| Crystal | Space group | Case | Method | Remark | Enthalpy of formation [eV atom⁻¹] | expt. |
|---|---|---|---|---|---|---|
| HfZrO4 | Pc | - | SevenNet-0 (machine-learned potential) | - | -3.46 | - |
| VTaNb2N4 | P-6m2, No. 187 | P-6m2-type order, 9% pairs of dissimilar atoms | PBEsol | - | -1.34 | - |
| monoclinic HfO2 | P21/c | - | PBEsol | - | -3.57 | formation enthalpy = -1144.7 kJ/mol (monoclinic, 298 K) |
| Ta2MoSi6 | C222, No. 21 | - | PBE | - | -0.46 | - |
| InGaAlP3 | P3m1, No. 156 | - | PET-OMat-S (machine-learned potential) | - | -0.40 | - |
| NaGaSeTe | R3m, No. 160 | - | PBE+D3(BJ) | - | -0.10 | - |
| SnSi4C5 | R3m | - | PET-OMat-S (machine-learned potential) | - | 0.05 | - |
| Sn2HfTiO6 | Pmm2 | - | PBEsol | doubtful: it includes the strain energy of another functional's geometry | -2.41 | - |
| SbNbS4 | P3m1, No. 156 | - | LDA | doubtful: it includes the strain energy of another functional's geometry | -0.66 | - |
| In5AlAs4P2 | Pmm2 | - | PBEsol | - | -0.24 | - |
| Mo3CB2 | Amm2, No. 38 | - | PET-OMAD-S (machine-learned potential) | - | -0.14 | - |
| ordered CaSe0.75Te0.25 | Cm, No. 8 | - | PBE | - | -1.69 | - |
| SnRuN2 | R3m, No. 160 | - | rev-vdW-DF2 | - | 0.36 | - |
| Cu2PbTiSe4 | I-4, No. 82 | - | PBE | - | -0.51 | - |
| BaSrBi4O12 | P2/m, No. 10 | - | PBE | - | -1.38 | - |
| GeSi3C3Sn | R3m, No. 160 | - | rev-vdW-DF2 | - | -0.01 | - |
| CrMoN2 | P4/mmm, No. 123 | - | PBE | doubtful | -0.23 | - |
| Sr2CoAg | Pnma, No. 62 | - | PBE | - | 0.12 | - |
| HfZr2N3 | P-3m1, No. 164 | - | WC | doubtful: it includes the strain energy of another functional's geometry | -1.93 | - |
| ordered NiSi0.5Ge0.5 | P4/mmm, No. 123 | - | LDA | - | -0.23 | - |
| NbN (niobium nitride) | P63mc, No. 186 | - | PBE | - | -0.79 | NbN (phase not stated): formation enthalpy = -56.2 kcal/mol (298 K) |
| BaPd2As2 | P4/mmm, No. 123 | - | PW91 | doubtful: it includes the strain energy of another functional's geometry | -0.73 | - |
| Cu3GeO4 | Cm, No. 8 | - | rVV10 | - | -0.71 | - |
| InGaSb2 | Cm | Cm order | PBEsol | - | -0.08 | - |